crystal	case	functional	remark	BE(Hf 4f7/2) relative to E_vac of the surface prior to adsorption (single-line experimental calibration) [eV]
Si(100)-(2×1) slab with one NH₂ at the same end of every dimer in a row and one H at the opposite end	Hf atom (bonded to 4 Cl, and to 2 N of the surface) of intact adsorbed HfCl4, at a coverage of 0.85/nm²	PBEsol ΔSCF on r²SCAN+rVV10 geometries	its lab check passed, but had no case like this; its calibration, in a metal, may not carry over; less sure, as electrons probably drifted into a level that the hole pulls down; less sure for a transition metal in a compound	20.78